Calculated properties

r2SCAN+rVV10 run on Tl4Pm3YS8 (space group R-3m) finished: volume = 27 Å³ per atom